Calculated properties

Formula & Space group & Case & Method & Remark & Result \\
\hline
Cl⁻ formation from gas-phase SiF$_{2}$Cl⁻ by neutral loss of SiF$_{2}$ & - & - & ωB97M-V//ωB97X-D3(BJ) & not checked against measurements & dissociation energy D_0 1.65 eV \\
reaction RuI(CO)(g) + e⁻ → RuI⁻(g) + CO⁺(g) + e⁻ & - & - & r2SCAN-D4//ωB97X-D3(BJ) & not checked against measurements; a ground state's spin is unsure & thermochemical onset at 0 K 14.42 eV \\
wurtzite aluminum nitride & P6$_{3}$mc & H$_{\mathrm{i}}$–Ge$_{\mathrm{Al}}$ center, most stable configuration of each charge state & DD-r2SCAN & the pair may not be bound; not checked against measurements & lowest eigenvalue of the elastic dipole tensor in charge state -2, with the Fermi level at the VBM (positive for lattice expansion) 12.1 eV; intermediate principal component of the defect elastic dipole in charge state -2, Fermi energy at the valence-band maximum, positive for a defect that expands the host 20.3 eV; elastic dipole tensor, max. principal value (q = -2, E$_{F}$ at VBM, > 0 for expansion) 24.6 eV \\
substitutional Sb on the Si sublattice at the (211) twin boundary in C11b MoSi$_{2}$ & - & Si-site substitution at the loosest site, GB area per solute 0.85 nm² & r²SCAN & not checked against measurements & E$_{seg}$ vs. substitutional solute in bulk MoSi$_{2}$ (E$_{seg}$ < 0: segregation favored) -1.05 eV \\
ligand redistribution IrH(CO)4(g) + AlCl3(g) → IrCl(CO)4(g) + AlHCl2(g) & - & - & collision-limit rate theory on ωB97M-V//ωB97X-D3(BJ) & not checked against measurements; no saddle was found, and the real rate may be far lower; one step's saddle wasn't found in DFT & decadic logarithm of an upper limit on the probability that a collision results in reaction at 100 °C in the high-pressure limit -20.4; decadic logarithm of an upper limit on the probability that a collision results in reaction at 200 °C in the high-pressure limit -16.0; decadic logarithm of an upper limit on the probability that a collision results in reaction at 300 °C in the high-pressure limit -13.1; decadic logarithm of an upper limit on the probability that a collision results in reaction at 400 °C in the high-pressure limit -11.1 \\
F on O's site in amorphous In-Zn oxide (In:Zn = 5:1) & - & at an O site originally bonded to Zn at 2.04 Å, In at 2.27 Å, In at 2.32 Å, In at 2.43 Å, In at 2.53 Å & HISS & a learned potential made the glass; not checked against measurements; one site in one model & trap depth E$_{c}$ − E$_{t}$ (+/−) -0.95 eV \\
bare TiN(100) surface & - & RuO4 adsorbed on a full inhibitor layer of trimethoxy(propyl)silane (bound by Si(nPr)(OMe)3 → SiC5H13O2* + CH3O*; 1.7 per nm²), surface cell area 1.78 nm² & r2SCAN+rVV10 & - & d$_{min}$(O_molecule–Ti_surface) 1.79 Å; height of the precursor's Ru relative to the undisturbed layer's topmost non-H atom -0.6 Å; total Bader charge of the adsorbed molecule -1.40 e \\
rutile stannic oxide & - & V$_{\mathrm{Sn}}$, charge -1, spin 1/2, about C1 symmetry, nucleus: Sn with 6 O at 2.04 to 2.09 Å, 4.13 Å from the atom with the most spin & HSE & the state is in doubt; the isotropic part lacks core polarization & tin-119 hyperfine tensor eigenvalue with the smallest absolute value 16.5 MHz; intermediate-magnitude principal component of the tin-119 hyperfine interaction 21.0 MHz; largest-magnitude ¹¹⁹Sn A-tensor principal component 21.6 MHz \\
TiAlN2 & I41/amd & F migration by the interstitial mechanism, at rest F takes a site of N and pushes that atom out, in the fastest direction, along [001], under 1 bar of F2, as if the solution stayed dilute and no compound formed & RPBE + harmonic transition-state theory on rescaled r2SCAN geometries and vibrations & not checked against measurements; reaching this path from the most stable site may cost more & common logarithm of the permeability coefficient in atoms per metre per second at 100 °C -23.6; common logarithm of the permeability coefficient in atoms per metre per second at 400 °C -5.4; common logarithm of the permeability coefficient in atoms per metre per second at 800 °C 3.3 \\
elementary step AlH$_{2}$Br* + * → AlH$_{2}$* + Br* on Al$_{3}$Ta(110) with Al termination & - & - & RPBE//rev-vdW-DF2 & - & forward activation barrier from the adsorbed reactant 0.58 eV; transition-state level on the energy profile, with the gas-phase reactant as zero -1.09 eV \\
Ti on W's site beside O on Se's site in free-standing monolayer 2H-WSe2 & - & - & HSE & depends on the cell's size; such values missed their lab check & trap level E$_{t}$ − E$_{v}$ (+/0) -0.14 eV; trap depth E$_{c}$ − E$_{t}$ (+/0) 2.22 eV; ε(+1/0) vs. vacuum -5.62 eV \\
tetragonal (P42/nmc) HfO2 with Al on 12.5% of the cation sites and compensating vacancies on 3.12% of the O sites, with the dopants clustered on neighbouring sites & - & stress-free, Hf28Al4O62 cell & r²SCAN & the same calculation in r2SCAN+rVV10 missed its lab check; the tetragonal cell is distorted, and is tetragonal only on average & direction-averaged clamped-strain static permittivity 26.7; minimum principal value of the static relative permittivity tensor at fixed strain 17.6; ε$_{2}$^S (static, ε$_{1}$^S ≤ ε$_{2}$^S ≤ ε$_{3}$^S, principal values) 27.1; largest principal static ε$_{r}$ at constant strain 35.3 \\
gaseous SiF3(NHMe) & - & name: trifluoro(methylamino)silane & ωB97X-D3(BJ) & - & zero point energy (ZPE) 1.761 eV \\
step ZnI(ad) + H(ad) → HI(ad) + Zn(ad) on the Mo (110) facet & - & - & optB88-vdW//rev-vdW-DF2 & this method puts whole depositions too far uphill; a bond is so stretched that an adsorbate may be little more than its pieces & reaction energy with each species adsorbed separately 2.18 eV \\
bare Cu(111) slab & - & reaction [C4H9S]* + AlMe2(OiPr) → Me* + [C4H9S]AlMe(OiPr) (AlMe2(OiPr) = isopropoxodimethylaluminium) at a full inhibitor layer of butanethiol (bound by BuSH → C4H9S* + ½ H2; 6.1 per nm²), surface cell area 1.48 nm² & rev-vdW-DF2//r2SCAN+rVV10 & not checked against measurements; from a constrained structure, not a true saddle & apparent barrier (transition state vs. separated reactants) 3.48 eV; activation energy E$_{a}$ referenced to the adsorbed state 3.83 eV \\
α-quartz silicon dioxide & P3$_{2}$21 & P$_{\mathrm{O}}$, total magnetic moment 1 μB for q = +4 and 0 μB for q = +3, metastable configuration at q = +3 & r²SCAN & it has rearranged away from the named sites; one charge is never the lowest (negative U); a lower electronic state was found; an unsure charge correction; such energies were too low in their lab check & vertical emission energy for radiative electron capture at charge state +4 3.07 eV; optical ionization energy (vertical) for electron detrapping from charge +3 5.30 eV; vertical emission energy for radiative capture of a hole by the defect in charge state +3 1.31 eV; vertical photoionisation energy for hole release from charge state +4 3.53 eV \\
isolated Cs⁰–Cs⁰ atom pair & - & lowest-energy electronic solution found & scalar-relativistic r2SCAN & - & gap from the lowest to the next electron configuration found with the atoms 3.75 Å apart 0.50 eV; gap from the lowest to the next electron configuration found with the atoms 4 Å apart 0.48 eV \\
hydrogenated amorphous silicon carbide (SiC:H) with 42% H (modelled as Si40C44H60) & - & reaction Si-C + NH3 → Si-NH2 + H-C of one molecule with one Si-C bond, at one 1.92 Å bond picked for a low transition state, with the attacked Si bonded to 1 H and 3 C, and the leaving C to 4 Si at angles of 82°, 110° and 130° to the bond & r2SCAN on r2SCAN+rVV10 geometries & the same calculation in r2SCAN+rVV10 missed its lab check on reaction energies; the glass is a bond-switching model; the molecule falls apart with no barrier & product-state energy with the free molecule plus empty glass as the zero of energy (negative = more stable) -0.23 eV \\
amorphous HfO2 with 6.7 OH per nm² & - & (cyclopentadienyl)tris(dimethylamido)hafnium adsorbed on a full inhibitor layer of iodoethane (bound by EtI → C2H5* + I*; 1.7 per nm²), 1.19 nm² cell & rev-vdW-DF2//r2SCAN+rVV10 & not checked against measurements; one patch of a glass that a learned potential made & energy change on adsorption of the intact molecule (negative if bound) -0.93 eV \\
germanium (100)-(2×1) surface with one OH group and one hydrogen atom per dimer and the groups lined up on one side of the row & - & band of the twist of CH2 bonded to C and N (mixed with the rock of CH3 bonded to C; the lower in wavenumber of 2 such; 2 modes per cell) at the reacting site after the step O-H* + Hf(NEtMe)4 → O-Hf(NEtMe)3* + HNEtMe, 1.3 nm² surface cell & rev-vdW-DF2 & not checked against measurements; the product may have lower forms & per-cell infrared absorption intensity for light polarized normal to the surface 0.7 km/mol \\
hydroxylated α-Al$_{2}$O$_{3}$(0001) with 15.3 bridging OH/nm² & - & reaction O-AlMe2* + H2O → O-AlMe(OH)* + CH4 (co-reactant's ligand exchange; following O-H* + AlMe3 → O-AlMe2* + CH4; the grafted Al is bonded to one O and one OH of the surface), 1.37 nm² supercell & rev-vdW-DF2//r2SCAN+rVV10 & not checked against measurements & adsorption energy before reaction (negative if bound) -0.66 eV; reaction energy ΔE, separated reactants → separated products -1.56 eV; best-site reaction energy including product desorption, from separated reactants to separated products (best of the sites found) -1.77 eV; E(adsorbed products) − E(separated reactants), before desorption -1.68 eV; E$_{des}$ of the gaseous product 0.12 eV \\
EtOH adsorbed on hydroxylated bixbyite Y2O3(111), with 3.1 bridging OH per nm² & - & coverage 0.52 per nm², reacted: split into C2H5O (on Y) and H (on O), 1 O-H bond opened & ωB97M-V//r2SCAN+rVV10 & not checked against measurements; other products may be lower & E$_{ads}$ for reactive adsorption from the gas phase (negative if exothermic) -1.52 eV \\
β-Ga$_{2}$O$_{3}$:I (C2/m) with [I] = 1.6×10²¹ cm⁻³ (2.78% of the O sites) & - & periodic array of neutral dopants, site beside 3 Ga (1 of them tetrahedral), at the undoped r2SCAN lattice, no spin-orbit coupling & TASK on r2SCAN geometries & the same calculation in HSE06 missed its lab check; forms that distort the whole host were lower & Drude optical mass parallel to a for the undoped host bands rigidly filled with the same number of conduction electrons 0.517 m_e; rigid-band optical effective mass of the undoped host along the b axis at the same electron density 0.482 m_e; optical mass for E ⊥ ab in the rigid-band model of the undoped crystal at matched electron density 0.480 m_e \\
alpha-germanium monotelluride & - & Br$_{\mathrm{Te}}$, using elemental reference phases for the atomic chemical potentials & HSE & not checked against measurements & E$_{form}$ (E$_{F}$ at midgap) 0.23 eV; preferred defect charge q with the electron chemical potential at mid-gap 1 e; defect formation energy ΔH$_{D}$,q (q = +1, E$_{F}$ = E$_{V}$) -0.14 eV \\
bare W(110) slab & - & reaction Mo(NtBu)2(NMe2)2 → Mo(NtBu)2(NMe2)* + NMe2* (Mo(NtBu)2(NMe2)2 = bis(tert-butylimido)bis(dimethylamido)molybdenum) at a full inhibitor layer of bis(dimethylamino)dimethylsilane (bound by SiMe2(NMe2)2 → SiC4H12N* + C2H6N*; 1.3 per nm²), less one molecule per cell,, surface cell area 1.48 nm² & rev-vdW-DF2//r2SCAN+rVV10 & not checked against measurements; an unconfirmed saddle; the inhibitors move aside, over an unknown barrier & apparent barrier (transition state vs. separated reactants) -2.77 eV; ΔE$_{TS}$ = E$_{TS}$(with inhibitor) − E$_{TS}$(without inhibitor), best site on each surface 1.98 eV \\
InGaZnO$_{4}$ (IGZO) & P2/m & S$_{\mathrm{i}}$, ordered cation arrangement, most stable configuration along its hopping path & GGA-PBEsol & a rival form or path lies close; not checked against measurements & lowest eigenvalue of the elastic dipole tensor in charge state +2, with the Fermi level at the VBM (positive for lattice expansion) 15.5 eV; intermediate principal component of the defect elastic dipole in charge state +2, Fermi energy at the valence-band maximum, positive for a defect that expands the host 21.8 eV; elastic dipole tensor, max. principal value (q = +2, E$_{F}$ at VBM, > 0 for expansion) 29.6 eV \\
zinc-blende ZnS & F$\bar{4}$3m & Sn$_{\mathrm{Zn}}$, N↑ − N↓ equivalent to 0 μB at q = +2 and 1 μB at q = +1 & HISS & such values missed their lab check & photoluminescence linewidth at 0 K for recombination of a conduction-band electron with the defect in charge state +2 0.40 eV; emission FWHM at 0 K for hole capture in charge state +1 0.37 eV \\
dissociation of adsorbed Si$_{3}$H$_{8}$ into adsorbed SiH$_{3}$SiH$_{2}$ and adsorbed SiH$_{3}$ on the Ru/Si-terminated (110) surface of CsCl-type RuSi & - & - & optB88-vdW//rev-vdW-DF2 & not checked against measurements; an adsorbate has partly split; a bond is so stretched that an adsorbate may be little more than its pieces & reaction energy with each species adsorbed separately -0.04 eV \\
bare Co(0001) slab & - & MoOCl4 adsorbed, surface cell area 0.84 nm² & RPBE//r2SCAN+rVV10 & not checked against measurements; the adsorbed molecule has a nearly broken bond & energy change on adsorption of the intact molecule (negative if bound) -1.29 eV \\
Sn at the coincidence interface of Al(111) with Al2-terminated α-Al2O3(0001) & - & one solute atom per 0.83 nm², matched at 3:1 surface cells, rotated by 30°, Al2O3 strained by 2.8% and 2.8% & GGA-PBEsol & the same calculation in r2SCAN missed its lab check; an idealized interface, with no sites tried inside the Al2O3; the interface's composition is only metastable; the fracture surfaces are metastable; the conductor would break within itself first & Δ(2γ_int) per solute atom in the Rice-Wang model, solute on the Al$_{2}$O$_{3}$ fracture surface (negative = embrittling) -1.13 eV \\
wurtzite zinc(II) oxide & - & Au$_{\mathrm{Zn}}$, defect charge -1, Au in a relaxed off-site position, scattering by free carriers excluded, 1e20 defects per cm³ & PBEsol (partly with r2SCAN force constants) + T-matrix and Boltzmann transport & the same calculation in r2SCAN missed its lab check on dopants that give free carriers; the defect's scattering is probably a little low & mean defect scattering rate of 1.5 THz phonons 100 ns⁻¹; mean defect scattering rate of 2 THz phonons 110 ns⁻¹; mean defect scattering rate of 3 THz phonons 66 ns⁻¹; mean defect scattering rate of 4 THz phonons 63 ns⁻¹ \\
zinc-blende indium(III) phosphide & - & Li$_{\mathrm{In}}$, N↑ − N↓ equivalent to 1 μB at q = -1 and 0 μB at q = -2 & HSE & - & trap level E$_{t}$ − E$_{v}$ (−/2−) 0.32 eV; trap depth E$_{c}$ − E$_{t}$ (−/2−) 1.03 eV \\